Calculated properties

- SiH₃CH₃* dissociation into SiH₂CH₃* and H* on the Si-terminated (112) surface of tetragonal MoSi₂ with 14.5 preadsorbed F atoms per nm², cell cross-section 1.24 nm^2: harmonic transition-state theory on r²SCAN+rVV10//rev-vdW-DF2 (remark: the same calculation in rev-vdW-DF2 missed its lab check on clean surfaces' barriers; the surface itself rearranges; the layer has a lower arrangement that the search missed; the layer rearranges into a higher form than its reference, and a lower one may exist; may include a further rebuilding of the surface) lg(k_fwd/s⁻¹) at 200 °C 3.2, lg(k_fwd/s⁻¹) at 300 °C 4.6, lg(k_fwd/s⁻¹) at 400 °C 5.6, base-10 logarithm of the per-site reverse rate constant in s⁻¹ at 300 °C and unit coverages 6.0
- interstitial O near the interface of amorphous SiO2 on amorphous InGaZnO4, 2.9 Å into the amorphous InGaZnO4 from interface 2, bonded to 2 O + 1 Zn at charge +2, bonded to 1 In + 1 Si + 2 Zn at charge -2: TASK (remark: one site in one model; a metastable level in HSE06; its depth differs with its charge; the same calculation in HSE06 missed its lab check) trap energy ET − EV for the 0/-1 transition, with respect to the a-InGaZnO₄ valence band 1.05 eV
- rocksalt MgO with 8 Mg replaced by Ca in a supercell of 16 formula units, space group P1, single quasi-random configuration, relaxed stress-free cell, referred to pseudocubic axes a ≤ b ≤ c: r²SCAN+rVV10 (remark: this method missed its lab check) wavenumber of the soft transverse optical phonon polarised along a 63 cm⁻¹, polar soft-mode frequency ωSM along b 105 cm⁻¹, wavenumber of the soft transverse optical phonon polarised along c 63 cm⁻¹, relative contribution of the soft mode to the lattice dielectric constant along a 0.50, Δε_soft/ε_ion along b 0.40, ratio of the soft-mode dielectric strength to the ionic permittivity along c 0.33
- half-monolayer (2×1) phase of O in triply coordinated sites on Mo(110), C atom (in C5H7O2; bonded to 3 H and C; one of 2 alike) of reacted acetylacetone (enol) (split into C5H7O2 (on Mo) and H (on Mo)), 0.89 nm⁻² coverage: r²SCAN+rVV10 (remark: other products may be lower) minimum C–H bond length 1.09 Å, maximum bond distance r_max(C–H) 1.10 Å, bond length d(C-C) 1.48 Å, height z (z = 0 at the top heavy atom of the adsorbate-free surface) 2.5 Å
- a single Co adatom on Cu(100) with Sn in a quarter of its top layer: r²SCAN+rVV10 (remark: this method missed its lab check on metal adatoms; the adatom is metastable, as it's lower once it enters or rearranges the surface; the added element's arrangement is assumed) E_ads (vs. isolated atom, negative = bound) -3.158 eV
- (101) surface of α-cristobalite SiO₂ with 4.9 fluorine atoms per square nanometer, etch step (*O)2SiF2 + CH3F(g) → (*O)SiF3 + *OCH3 (CH3F breaking the Si-O back bond; once the site has reacted with 1 HF), supercell cross-section 1.63 nm²: HSE06-D3(BJ)//r²SCAN+rVV10 (remark: not checked against measurements) initial-state adsorption energy Ead (negative for binding) -0.23 eV, product energy relative to the separated reactants -0.23 eV, E(product) − E(separated reactants) at the best site found -0.34 eV
- Mg on In's site near the interface of amorphous Al2O3 on amorphous In3GaZn2O8, 2.4 Å into the amorphous In3GaZn2O8 from interface 1: TASK (remark: one site in one model; the glass itself may hold the carrier; includes a wider rearrangement of the stack; the same calculation in HSE06 missed its lab check) trap energy ET − EV for the +1/-1 transition, with respect to the a-In₃GaZn₂O₈ valence band 0.27 eV
- O interstitial in 3:1:2 (In:Ga:Zn) amorphous In-Ga-Zn oxide, Fermi level at the conduction band edge, relative to ½O₂: r²SCAN (remark: a learned potential made the glass; not checked against measurements, and a related check on crystals missed) formation energy spread (1σ) over sites at charge 0 0.23 eV, formation energy spread (1σ) over sites at charge -2 0.27 eV